Computed values

F-covered Mo(100) at a coverage of 30.3 F atoms/nm², starting from the clean surface, lateral cell area of 0.79 nm² by r²SCAN+rVV10 (remark: a rebuilt layer, which a real surface needn't reach; from a provisional projection; its electronic state is in doubt; r2SCAN+rVV10's magnetism here may be an artefact) => mean ICOHP of the intact back bonds to Mo before the modification (surface Mo bonded to 1 F of the added atoms) -2.03 eV, mean ICOHP of the intact back bonds to Mo after the modification (surface Mo bonded to 1 F of the added atoms) -2.19 eV